{"compound": "LaRhGe3", "space_group": "Fmm2", "system": "neutral missing Ge atom (5-fold site), biaxially strained by +1.2% in the (110) plane (ordered-cell indices), supercell of 25 atoms", "method": "optB88-vdW", "DOS near EF (about ±0.4 eV) [states/eV per atom]": 0.341}
{"compound": "InSbSeTe2", "space_group": "R3m", "system": "nanosheet, 3-layer-thick film", "method": "PBEsol", "remark": "doubtful", "electron work function [eV]": 4.39}
{"compound": "InGaAl2Sb4", "space_group": "Pm", "method": "PET-OMat-S (machine-learned potential)", "compression modulus [GPa]": 44}
{"compound": "α-cristobalite SiO2 (001) surface", "system": "8.9 Å thick layer", "method": "PBE", "mean nearest-neighbor separation [Å]": 1.607, "slab thickness between the outermost nuclei [Å]": 8.122, "closest atom–atom distance [Å]": 1.533}
{"compound": "CdZnIn4O8", "space_group": "F-43m", "system": "neutral interstitial O, calculated in a cell of 28 atoms", "method": "PBE0@PBE", "remark": "doubtful", "calculated widest gap in the density of states around EF [eV]": 2.726}
{"compound": "CaZn2Si2", "space_group": "Imm2", "method": "LDA", "DOS near EF (about ±0.4 eV) [states/eV per atom]": 0.219}
{"compound": "InAl2P2As", "space_group": "Imm2", "system": "neutral missing In atom, 30-atom supercell, referenced to the pure elements", "method": "MACE-MPA-0 (machine-learned potential)", "formation enthalpy [eV]": 2.36}
{"compound": "GeSiC2", "space_group": "R3m", "system": "Al atom occupying a Si lattice site, 1 in every 7 substituted", "method": "SCAN", "remark": "doubtful: it includes the strain energy of another functional's geometry", "substitution energy [eV]": 0.17}
{"compound": "wurtzite MgTe (11-20) surface", "space_group": "P6_3mc", "system": "11.5 Å thick layer", "method": "r2SCAN+D4", "remark": "doubtful: it includes the strain energy of another functional's geometry", "surface energy σ [J m⁻²]": 0.42}
{"compound": "Co", "space_group": "Fm-3m", "system": "Mn substituting for Co, 12.5% Mn", "method": "PBE", "DOS near EF (about ±0.4 eV) [states/eV per atom]": 1.296, "spin polarisation in the vicinity of the Fermi level [%]": -38.77, "M_tot per cell [μB]": 13.97, "maximum local spin moment [μB]": 2.694}
{"compound": "CdO", "space_group": "Fm-3m", "system": "(001) surface, 7.0 Å film", "method": "PW91", "remark": "doubtful: it includes the strain energy of another functional's geometry", "surface energy σ [J m⁻²]": 0.58, "observed": "CdO (Fm-3m): mean surface energy = 0.5 J/m² (rough surface enthalpy from heat of dissolution of powder, heat of solution calorimetry)"}
{"compound": "Al3PN2 (110) surface", "space_group": "Cmc2_1", "system": "15.1 Å thick layer", "method": "PBE", "ionisation energy [eV]": 5.67}
{"compound": "MoSi3C4", "space_group": "Cm", "method": "PBE", "a [Å]": 20.83, "length of lattice vector b [Å]": 3.151, "c-axis lattice parameter [Å]": 5.524}
{"compound": "PtPdSe4", "space_group": "P21/c", "method": "PBEsol", "cell volume per atom [A^3/atom]": 21.9}
{"compound": "Sc2AlGaO6", "space_group": "R3", "method": "PBEsol", "enthalpy of formation [eV atom⁻¹]": -3.02}
{"compound": "SnSi2Ge3", "space_group": "P3m1", "system": "Sb substituting for Ge (next to 3 Si and 1 Sn), 8.33% Sb", "method": "PBEsol", "a [Å]": 4.095, "c-axis lattice parameter [Å]": 9.976, "mean distance between the dopant and its 4 nearest neighbours [Å]": 2.686, "atomic volume change ΔΩ/Ω0 [%]": 2.083}